{"compound": "AmTiSbO6", "space_group": "P312", "method": "r2SCAN meta-GGA", "site-resolved magnetic moment (Am) [Bohr magnetons]": 5.48}
{"compound": "Fe6GaGe", "space_group": "#123", "method": "r2SCAN meta-GGA", "site-resolved magnetic moment (Ga) [Bohr magnetons]": -0.09, "site-resolved magnetic moment (Ge) [Bohr magnetons]": -0.07}
{"compound": "Ca2YZn", "space_group": "#99", "method": "r2SCAN meta-GGA", "site-resolved magnetic moment (Y) [Bohr magnetons]": 0.23}
{"compound": "Cl6KPaRb", "space_group": "#163", "method": "r2SCAN+rVV10", "site-resolved magnetic moment (Pa) [Bohr magnetons]": 0.93}
{"compound": "FePt2Zn", "space_group": "#47", "method": "r2SCAN meta-GGA", "site-resolved magnetic moment (Fe) [Bohr magnetons]": 3.38, "site-resolved magnetic moment (Pt) [Bohr magnetons]": 0.27}
{"compound": "Fe2PdRh", "space_group": "#123", "method": "r2SCAN meta-GGA", "site-resolved magnetic moment (Fe) [Bohr magnetons]": 3.38, "site-resolved magnetic moment (Rh) [Bohr magnetons]": 0.96, "site-resolved magnetic moment (Pd) [Bohr magnetons]": 0.39}
{"compound": "IrLi2Na3O6", "space_group": "#12", "method": "r2SCAN meta-GGA", "site-resolved magnetic moment (Ir) [Bohr magnetons]": 0.80}
{"compound": "NiRhVZn", "space_group": "#99", "method": "r2SCAN meta-GGA", "site-resolved magnetic moment (V) [Bohr magnetons]": 1.16, "site-resolved magnetic moment (Ni) [Bohr magnetons]": 0.62, "site-resolved magnetic moment (Rh) [Bohr magnetons]": 0.12}
{"compound": "Br6Cs2PuTl", "space_group": "#59", "method": "r2SCAN+U", "site-resolved magnetic moment (Pu) [Bohr magnetons]": 4.79}
{"compound": "BaK2NpSe4", "space_group": "#10", "method": "r2SCAN+rVV10", "site-resolved magnetic moment (Np) [Bohr magnetons]": 3.07}
{"compound": "Cr2MoNa3O6", "space_group": "#12", "method": "r2SCAN+U", "site-resolved magnetic moment (Cr) [Bohr magnetons]": 2.45, "site-resolved magnetic moment (Mo) [Bohr magnetons]": -1.71}
{"compound": "AsCrZr", "space_group": "#189", "method": "r2SCAN meta-GGA", "site-resolved magnetic moment (Zr) [Bohr magnetons]": -0.31, "site-resolved magnetic moment (Cr) [Bohr magnetons]": 2.81}